Computed values

According to r2SCAN+rVV10, cubic CdS(100) deposited on tetragonal CdSnAs₂(100), fit 3 has a work of separation of 1.29 J/m², a shortest distance across of 2.54 Å and an interface dipole of 0.22 eV. At the r2SCAN+rVV10 level, Cmcm CaAg(001) on P63mc CdSe(10-10) (remark: this method failed a lab check: work of separation) shows a work of separation of 1.20 J/m². According to r2SCAN+rVV10, cubic ZnSe(100) deposited on cubic CuBr(100), fit 2 has a work of separation of 1.38 J/m², a shortest distance across of 2.32 Å and an interface dipole of 0.13 eV. At the r2SCAN+rVV10 with HSE06 band edges level, tetragonal K₂PdCl₄(001) with a tetragonal CuAlS₂(103) overlayer shows a valence offset (film less substrate) of -0.01 eV and a conduction offset (film less substrate) of 0.07 eV. At the r2SCAN+rVV10 level, Pnma Nb2C(100) on R-3c TeO3(10-11) (remark: this method failed a lab check: work of separation) shows a work of separation of 5.74 J/m². According to r2SCAN+rVV10 with HSE06 band edges, orthorhombic Ba₃P₄(010) with a rhombohedral Sr₂NI(0001) overlayer has a valence offset (film less substrate) of -1.93 eV and a conduction offset (film less substrate) of -0.20 eV. According to r2SCAN+rVV10, rhombohedral Al₂O₃(0001) deposited on cubic Rh(111) (remark: an idealized interface; this method failed its lab check) has an inverse interface capacitance with frozen ions of -1.6 m²/F and an added equivalent oxide thickness with frozen ions of -0.6 Å. According to r2SCAN+rVV10 with HSE06 band edges, R-3m RbTbS2(10-14) on Pa-3 ZnSe2(110) (remark: 4f levels left out) has a valence offset (film less substrate) of -0.93 eV and a conduction offset (film less substrate) of 0.54 eV. According to r2SCAN with HSE06 band edges, 6H-SiC(0001) with a Re₃B overlayer (remark: this method failed its lab check) has an electron barrier of 0.81 eV and a hole barrier of 2.10 eV. According to r2SCAN+rVV10, cubic AuZn(110) deposited on tetragonal AgGaTe₂(110) (remark: this method failed a lab check: work of separation) has a work of separation of 0.92 J/m². At the r2SCAN+rVV10 level, cubic Nb₃Te(110) deposited on cubic MgO(100) shows a shortest distance across of 2.11 Å and an interface dipole of 1.53 eV. According to DFT (r2SCAN), GaAs(100) with a Be overlayer has an interface energy of 1.60 J/m². According to r2SCAN+rVV10, cubic Rh(111) deposited on rhombohedral GaF₃(011̄2) has a shortest distance across of 2.20 Å and an interface dipole of -0.88 eV. According to r2SCAN+rVV10 with HSE06 band edges, R-3c Ga2O3(01-12) on P2/c GdTaO4(001) (remark: 4f levels left out) has a valence offset (film less substrate) of -0.67 eV and a conduction offset (film less substrate) of -1.64 eV. According to r2SCAN+rVV10 with HSE06 band edges, tetragonal CuPN₂(100) with a rhombohedral Ni₃C(011̄2) overlayer (remark: this method failed a lab check: a barrier's change between two metals on one substrate) has an electron barrier of 2.13 eV and a hole barrier of 1.16 eV. At the r2SCAN+rVV10 level, tetragonal LaOBr(001) deposited on cubic TiC(100) (remark: an idealized interface; this method failed its lab check) shows an inverse interface capacitance with frozen ions of 7.1 m²/F and an added equivalent oxide thickness with frozen ions of 2.5 Å.